Computed values

r²SCAN+rVV10 with HSE06 band edges run on Fm-3m Xe(111) on Fd-3m Ge(111), fit 3 finished: valence offset (film less substrate) = -3.36 eV, conduction offset (film less substrate) = 2.94 eV
r²SCAN+rVV10 with HSE06 band edges run on trigonal SiO2(01-11) on GaPO4(10-12) finished: valence offset (film less substrate) = 0.0162 eV, conduction offset (film less substrate) = 1.17 eV
r²SCAN+rVV10 with HSE06 band edges run on Ag2BaSnSe4(010) on InP(111)A, coincidence cell 2 finished: valence offset (film less substrate) = 1.07 eV, conduction offset (film less substrate) = 0.556 eV
r²SCAN+rVV10 with HSE06 band edges run on ZnGa2Se4(100) on InN(10-10) finished: valence offset (film less substrate) = -0.186 eV, conduction offset (film less substrate) = 1.56 eV
r²SCAN+rVV10 with HSE06 band edges run on P41212 SiO2(001) on Fm-3m HfO2(110), fit 3 finished: valence offset (film less substrate) = -1.09 eV, conduction offset (film less substrate) = 1.03 eV
r²SCAN+rVV10 with HSE06 band edges run on Rb2HgO2(001) on cubic CsPbBr3(100) finished: valence offset (film less substrate) = -1.75 eV, conduction offset (film less substrate) = 0.621 eV
r²SCAN+rVV10 with HSE06 band edges run on RbLuO2(0001) on CeO2(111) finished: valence offset (film less substrate) = 2.02 eV, conduction offset (film less substrate) = 3.71 eV
r²SCAN+rVV10 with HSE06 band edges run on cubic GeTe(100) on BaSnO3(100), coincidence cell 3 finished: valence offset (film less substrate) = 3.01 eV, conduction offset (film less substrate) = 0.712 eV